First-principles data

Ti(CH3NCH2)(N(CH3)2)2Cp adsorbed on N/Ti-terminated TiN(100) by rev-vdW-DF2 -> d_max(C-N) within the adsorbate 1.47 Å, maximum C–C bond distance in the adsorbate 1.45 Å
β-Si3N4(10-10) with surface densities of 4.5 NH2/nm² and 4.5 NH/nm², etch step (*N)2SiF2 + HF(g) + NH3(g) → (*N)SiF3 + *NH + NH3(g) (HF breaking the Si-N back bond, with NH3 as the proton's relay; once the site has reacted with 1 HF), 1.32 nm² supercell by r²SCAN+rVV10 -> d_Si-F (new bond, product) 1.65 Å, d_N-H (new bond, product) 1.01 Å
a stack of Al2O3 on Ga-terminated GaSb(001), interface 2, the lower cation-terminated (001) face of GaSb against Al2O3 by HSE (remark: one small model of the interface; this method missed its lab check) -> height of the GaSb valence band maximum above that of amorphous Al2O3 3.85 eV, CBO, CBM of a-Al2O3 minus CBM of GaSb 1.03 eV
dissociative (e,2e) reaction of gas-phase CHI2 leading to neutral CI2 and the H⁺ ion by CCSD(T)//ωB97X-D3(BJ) (remark: not checked against measurements) -> 0 K thermochemical threshold energy 17.40 eV
monoclinic ZrO2 (P21/c), W on Zr's site, net spin 0 μB at charge +2 and 1 μB at charge +1 by DD-r²SCAN (remark: such barriers missed their lab check, and real ones can be far lower) -> classical barrier for electron capture at charge state +2 (configuration-coordinate diagram) 0.91 eV, Marcus barrier for electron capture in charge state +2 0.90 eV
Cl on O's site in amorphous InGaZnO4 of low density (5.24 g/cm³), at an O site originally bonded to Zn at 2.02 Å, Zn at 2.04 Å, In at 2.22 Å, In at 2.23 Å, Fermi level at the conduction band minimum, against ½Cl2 and ½O2 by DD-PBE0 (remark: a learned potential made the glass; not checked against measurements; one site in one model) -> E_form, charge state +1 1.70 eV, E_form, charge state -1 1.99 eV
amorphous multicomponent oxide with In, Ga and Zn cations in a mole ratio of 4:2:3, O atom (bonded to 2 In, 1 Ga and 1 Zn; 3.00 Å from the defect) at interstitial H (charge +1; as a hydroxyl; nearest metals Zn at 2.4 Å, In at 2.4 Å, In at 2.7 Å, In at 2.8 Å and In at 3.0 Å) by LAK on r²SCAN geometries (remark: such values missed their lab check; a learned potential made the glass) -> ¹⁷O quadrupolar coupling constant C_Q -2.95 MHz
bare Si(100), with buckled dimers (p(2×2)), band of the N-C stretch of CH2 bonded to C and N (mixed with the N-C stretch of CH3 bonded to N; the higher in wavenumber of 2 such; 2 modes per cell) at the reacting site after the step Hf(NEtMe)4 → Hf(NEtMe)3* + NEtMe*, 1.2 nm² cell by r²SCAN+rVV10 (remark: not checked against measurements; this method's intensities are noisy on Si and Ge, and weak ones by twofold or more; the product may have lower forms) -> infrared intensity I_⊥ (per cell, field perpendicular to the surface plane) 24 km/mol